First-principles data

Compound; Space group; Functional; Remark; Energy of mixing from Cu2SiSe3 and Cu2GeSe3 in the Cmc21 structure [meV/atom]
ordered Cu2Si0.5Ge0.5Se3; Cm; r2SCANh; doubtful: it includes the strain energy of another functional's geometry; -0.495